DFT results

formula; case; theory; remark; s-electron gain inside the atomic sphere vs. the same atom with no defect
amorphous mixed oxide of indium, gallium and zinc in the atomic proportions 4:1:1; "In atom (with a share of the trapped electrons; neighbours O at 2.07, 2.10 and 2.19 Å; nearest metal In at 2.66 Å; 1.47 Å from the defect) at an O vacancy (charge 0; the missing O was bonded to 3 In; nearest metals In at 1.5 Å, In at 2.3 Å, In at 2.8 Å, In at 3.8 Å and In at 3.9 Å)"; r2SCAN; "a learned potential made the glass; includes a lasting rearrangement of the glass"; 0.20
amorphous mixed oxide of indium, gallium and zinc in the atomic proportions 3:2:1; "In atom (with a share of the trapped electrons; neighbours O at 2.17, 2.19, 2.26, 2.29 and 2.35 Å; nearest metal In at 2.95 Å; 2.68 Å from the defect) at interstitial H (charge -1; as a hydroxyl; nearest metals Ga at 2.4 Å, Ga at 2.5 Å, Zn at 2.5 Å, In at 2.7 Å and In at 2.7 Å)"; r2SCAN; "a learned potential made the glass; it may ionize in a larger cell; metals trap two of the electrons, and in HSE06 such forms are almost never as stable as charge +1"; 0.08